According to PBEsol on rescaled r2SCAN geometries, an extra O atom in amorphous Ti35Si22N43 (mean over cells, without zero-point energy) (remark: not checked against measurements; a site's energy may be too low, if the glass itself settled; a most stable site has a host atom moved to another place, and a lower one may have been missed; a learned potential made the glass) has an absorption energy per atom at the most stable site relative to triplet-state O<sub>2</sub> gas of -4.04 eV.
At the RPBE on rescaled r2SCAN geometries level, a single F atom inserted into amorphous Ti<sub>42</sub>Si<sub>8</sub>N<sub>50</sub> (averaged over cells, excluding ZPE) (remark: not checked against measurements; a most stable site has a host atom moved to another place, and a lower one may have been missed; a learned potential made the glass) shows an E<sub>sol</sub> (most stable site, per atom, vs. F<sub>2</sub> gas) of -3.99 eV.
At the RPBE on rescaled r2SCAN geometries level, a single O atom inserted into amorphous Ta<sub>36</sub>Si<sub>14</sub>N<sub>50</sub> (in one cell, at the most stable site, with nearby atoms Si 1.66, Ta 1.99, Ta 2.14 Å away, without zero-point energy) (remark: not checked against measurements; a learned potential made the glass) shows an absorption energy per atom at the most stable site relative to triplet-state O<sub>2</sub> gas of -3.74 eV.
At the PBEsol on rescaled r2SCAN geometries level, a single N atom inserted into amorphous Ti<sub>42</sub>Si<sub>8</sub>N<sub>50</sub> (in one cell, at the most stable site, with nearby atoms Si 1.72, Ti 2.09, Ti 2.12, Ti 2.27, Ti 2.60 Å away, without zero-point energy) (remark: not checked against measurements; the glass itself settled at a site, which makes this unsure; a learned potential made the glass) shows an E<sub>sol</sub> (most stable site, per atom, vs. N<sub>2</sub> gas) of -2.15 eV.
At the PBEsol on rescaled r2SCAN geometries level, a single N atom inserted into amorphous TaN (averaged over cells, excluding ZPE) (remark: not checked against measurements; the glass itself settled at a site, which makes this unsure; a most stable site has a host atom moved to another place, and a lower one may have been missed; a learned potential made the glass) shows an E<sub>sol</sub> (most stable site, per atom, vs. N<sub>2</sub> gas) of -1.94 eV.
According to DFT (r2SCAN), a single N atom inserted into amorphous TiSi (in one cell, at the most stable site, with nearby atoms Si 1.80, Ti 2.06, Ti 2.07, Ti 2.19, Ti 2.19, Ti 2.35 Å away, without zero-point energy) (remark: not checked against measurements; a learned potential made the glass) has an E<sub>sol</sub> (most stable site, per atom, vs. N<sub>2</sub> gas) of -2.34 eV.
According to DFT (r2SCAN), a single O atom inserted into amorphous Ti<sub>35</sub>Al<sub>15</sub>N<sub>50</sub> (in one cell, at the most stable site, with nearby atoms Al 1.78, Ti 1.95, Ti 2.37, Ti 2.45 Å away, without zero-point energy) (remark: not checked against measurements; a most stable site has a host atom moved to another place, and a lower one may have been missed; a learned potential made the glass) has an absorption energy per atom at the most stable site relative to triplet-state O<sub>2</sub> gas of -4.77 eV.
According to DFT (r2SCAN), a single O atom inserted into amorphous Ta<sub>50</sub>N<sub>32</sub>O<sub>18</sub> (1 cell, minimum-energy site, neighbor distances d(Ta) = 2.00, 2.09, 2.11, 2.17 Å, excl. ZPE) (remark: not checked against measurements; a learned potential made the glass) has an absorption energy per atom at the most stable site relative to triplet-state O<sub>2</sub> gas of -4.41 eV.
According to DFT (r2SCAN), a single H atom inserted into amorphous Ti<sub>37</sub>Al<sub>27</sub>C<sub>36</sub> (1 cell, minimum-energy site, neighbor distances d(Ti) = 1.92, 1.94, 1.98, 2.42 Å, excl. ZPE) (remark: not checked against measurements; a learned potential made the glass) has an E<sub>sol</sub> (most stable site, per atom, vs. H<sub>2</sub> gas) of -0.49 eV.
At the PBEsol on rescaled r2SCAN geometries level, an extra Cl atom in amorphous Ta2N (in one cell, at the most stable site, with nearby atoms Ta 2.44, Ta 2.46, Ta 2.50, Ta 2.72 Å away, without zero-point energy) (remark: not checked against measurements; a cell of the glass isn't fully settled; a learned potential made the glass) shows an E<sub>sol</sub> (most stable site, per atom, vs. Cl<sub>2</sub> gas) of -0.85 eV.
At the RPBE on rescaled r2SCAN geometries level, an extra O atom in amorphous W4N (in one cell, at the most stable site, with nearby atoms W 2.08, W 2.09, W 2.14, W 2.14 Å away, without zero-point energy) (remark: not checked against measurements; the glass itself settled at a site, which makes this unsure; a most stable site has a host atom moved to another place, and a lower one may have been missed; a learned potential made the glass) shows an absorption energy per atom at the most stable site relative to triplet-state O<sub>2</sub> gas of -2.39 eV.
At the PBEsol on rescaled r2SCAN geometries level, a single O atom inserted into amorphous W<sub>36</sub>Si<sub>14</sub>N<sub>50</sub> (in one cell, at the most stable site, with nearby atoms Si 1.66, W 2.16, W 2.60, W 2.61 Å away, without zero-point energy) (remark: not checked against measurements; a learned potential made the glass) shows an absorption energy per atom at the most stable site relative to triplet-state O<sub>2</sub> gas of -3.66 eV.
At the PBEsol on rescaled r2SCAN geometries level, a single O atom inserted into amorphous Ti<sub>37</sub>Al<sub>27</sub>C<sub>36</sub> (single structural model, most stable position, neighboring aluminum atoms at 1.75, 1.77 and 1.83 Å, no zero-point correction) (remark: not checked against measurements; a learned potential made the glass) shows an absorption energy per atom at the most stable site relative to triplet-state O<sub>2</sub> gas of -4.72 eV.
At the DFT (r2SCAN) level, a single O atom inserted into amorphous MoN (1 cell, minimum-energy site, neighbor distances d(Mo) = 2.07, 2.07, 2.15, 2.22 Å, excl. ZPE) (remark: not checked against measurements; a learned potential made the glass) shows an absorption energy per atom at the most stable site relative to triplet-state O<sub>2</sub> gas of -2.91 eV.